First-principles data

ZnMgO$_2$ in R3m ((0001) in-plane biaxial strain of +2.4%, no out-of-plane cell relaxation) was studied in PBEsol+D3(BJ), where its energy relative to the unstrained structure equals 12.34 meV/atom and its average in-plane normal stress (+ tensile, − compressive) equals 7.207 GPa. Within PBE, InNi$_2$Tm$_4$Ge$_4$ in C2/m is found to have an enthalpy of formation of -0.77 eV atom⁻¹. barium dititanate in C2/m (-1.5% biaxial strain parallel to (001)) was studied in PBE, where its d$_{max}$ from O to its first coordination shell equals 2.217 Å and its strain along the (001) plane normal equals 2.263 %. Within r2SCAN+rVV10, InBNSb in Pmm2 is found to have a N(E) within ~0.2 eV of E$_F$ of 0.224 states/eV per atom and a mean carrier speed at the Fermi energy of 7.810 10⁵ m/s.